Simulation summary

When rhombohedral Al4Hf2C5 [R-3m] is calculated with BLYP, the mean density of states in a window of roughly ±0.4 eV centred on EF is 0.143 states/eV per atom.
When tetragonal ordered Sn0.75Ge0.25 [P-4m2] is calculated with DFT (PBE), the mean density of states in a window of roughly ±0.4 eV centred on EF is 0.119 states/eV per atom and the mixing energy relative to Ge and Sn in the Fd-3m structure is 34.87 meV atom⁻¹.
When a neutral S-on-N antisite in Na4MnN2S [P4/mmm] (32-atom cell) is calculated with MS2, the mean density of states in a window of roughly ±0.4 eV centred on EF is 0.263 states/eV per atom.
We ran DFT (PBE) on Fe substituting for Rh (8-fold site) in Ru2Rh3CoAl6 [Pmmm] (8.33% Fe) and found that its mean density of states in a window of roughly ±0.4 eV centred on EF is 0.364 states/eV per atom, its near-EF spin polarization is -16.86 % and its maximum local spin moment is 1.694 μ_B.
When a neutral Ge-site vacancy (VGe) in orthorhombic ordered WSi1.5Ge0.5 [Amm2] (supercell of 36 atoms) is calculated with LAK, the mean density of states in a window of roughly ±0.4 eV centred on EF is 0.285 states/eV per atom.
When a neutral Fe-on-Co antisite defect (FeCo) in Heusler FeCo2Ge (supercell of 32 atoms) is calculated with DFT (PBEsol) (remark: doubtful), the mean density of states in a window of roughly ±0.4 eV centred on EF is 0.720 states/eV per atom, the near-EF spin polarization is -41.14 % and the total magnetic moment per cell is 43.51 μ_B.
When monoclinic WTi3Si2Ge2 [Pm] is calculated with r2SCAN+SOC, the mean density of states in a window of roughly ±0.4 eV centred on EF is 0.541 states/eV per atom.
When a Ga dopant on a Ge site (GaGe) in rhombohedral BeGeAs2 [R3m] (1 in every 7 substituted) is calculated with DFT-LDA, the mean density of states in a window of roughly ±0.4 eV centred on EF is 0.130 states/eV per atom.
We ran r2SCAN+SOC on In substituting for Ge in W2MoGeSi5 [P1] (1 in 4) and found that its mean density of states in a window of roughly ±0.4 eV centred on EF is 0.152 states/eV per atom.
We ran DFT (PBEsol) on a neutral Al-site vacancy (VAl) in orthorhombic AlSb [Cmcm] (supercell of 32 atoms) and found that its mean density of states in a window of roughly ±0.4 eV centred on EF is 0.366 states/eV per atom.
When a neutral Te vacancy (site 2 of 2) in ScTe [P63/mmc] (32-atom cell) is calculated with r2SCAN meta-GGA, the mean density of states in a window of roughly ±0.4 eV centred on EF is 0.731 states/eV per atom.
We ran rev-vdW-DF2 on a neutral W vacancy in WTaN2 [P-6m2] (36-atom cell) and found that its mean density of states in a window of roughly ±0.4 eV centred on EF is 0.189 states/eV per atom.
When Hf substituting for Nb (site 2 of 3) in Nb4AsP3 [C2] (12.5% Hf) is calculated with DFT (PBE) (remark: doubtful), the mean density of states in a window of roughly ±0.4 eV centred on EF is 0.371 states/eV per atom.
We ran SCAN on cubic MnW [Pm-3m] and found that its mean density of states in a window of roughly ±0.4 eV centred on EF is 1.006 states/eV per atom, its near-EF spin polarization is 52.98 % and its maximum local spin moment is 1.751 μ_B.
We ran DFT-LDA on a Bi dopant on a Ti site (BiTi) in a sheet of TiMoTe4 (doped with 25% bismuth) and found that its mean density of states in a window of roughly ±0.4 eV centred on EF is 0.625 states/eV per atom.
When a neutral Ti-on-Al antisite defect (TiAl) (next to 8 Al, 3 Nb and 1 Ti) in monoclinic TiNbAl6 [C2/m] (supercell of 24 atoms) is calculated with DFT-LDA, the mean density of states in a window of roughly ±0.4 eV centred on EF is 0.370 states/eV per atom.
We ran DFT (PBEsol) on a neutral P-on-Ru antisite defect (PRu) in trigonal ZrRuP [P31m] (supercell of 27 atoms) and found that its mean density of states in a window of roughly ±0.4 eV centred on EF is 0.488 states/eV per atom.
We ran r2SCAN meta-GGA on a neutral Sn-site vacancy (VSn) (next to 2 Ge and 2 Sn) in monoclinic Sn3Ge8C [Pm] (supercell of 24 atoms) and found that its mean density of states in a window of roughly ±0.4 eV centred on EF is 0.220 states/eV per atom.
When an As dopant on a Si site (AsSi) (next to 3 Ge, 2 Si and 5 W) in orthorhombic W3GeSi5 [Fmm2] (1 in every 15 substituted) is calculated with DFT (PBE), the mean density of states in a window of roughly ±0.4 eV centred on EF is 0.178 states/eV per atom.
We ran DFT (PBE) on a Zn dopant on an Al site (ZnAl) (site 2 of 5) in trigonal ordered W0.5Mo0.5Al5 [P312] (1 in every 30 substituted) and found that its mean density of states in a window of roughly ±0.4 eV centred on EF is 0.214 states/eV per atom.
We ran DFT (PBE) on a W dopant on a Ta site (WTa) (site 2 of 2) in monoclinic ZrTa2C3 [C2/m] (doped with 25% tungsten) and found that its mean density of states in a window of roughly ±0.4 eV centred on EF is 0.314 states/eV per atom.
We ran DFT (PBEsol) on trigonal Ti3CN2 [P-3m1] and found that its mean density of states in a window of roughly ±0.4 eV centred on EF is 0.359 states/eV per atom.
When tetragonal TiTaO4 [I41md] is calculated with DFT (PBEsol), the mean density of states in a window of roughly ±0.4 eV centred on EF is 0.477 states/eV per atom, the near-EF spin polarization is 40.88 % and the maximum local spin moment is 0.393 μ_B.
When Al substituting for Mo (site 2 of 2) in NbWMo2Se8 [P3m1] (16.7% Al) is calculated with GFN1-xTB (tight binding), the mean density of states in a window of roughly ±0.4 eV centred on EF is 0.503 states/eV per atom.